Computed values

- monoclinic CsHSO₄: r2SCAN hole effective mass at 8° from the c axis 26 m0
- NaInNpS₄ in No. 74: r2SCAN+rVV10 effective mass of holes in the b direction 3.4 m0, hole effective mass along [001] 28 m0
- Ac2MgVO6 in R-3: r2SCAN+U valence-band hole effective mass within the ab plane 17 m0, hole effective mass along [001] 18 m0
- C13H13NO3 in P21: r2SCAN+rVV10 mh* (∥ a) 5.8 m0, effective mass of holes in the b direction 9.4 m0
- K₂HfI₂Br₄ in No. 139: r2SCAN+rVV10 valence-band hole effective mass within the ab plane 2.6 m0, hole effective mass along [001] 0.61 m0
- Ca₂CuO₂Cl in No. 166: r2SCAN valence-band hole effective mass within the ab plane 13 m0
- SrCu2(SeO3)2Cl2 in P21: r2SCAN effective mass of holes in the b direction 7.4 m0, valence-band hole effective mass at an angle of 22° to a 31 m0
- Ca₃CoN₃ in No. 63: r2SCAN hole effective mass along [001] 1.0 m0, mh* (∥ a) 12 m0, effective mass of holes in the b direction 14 m0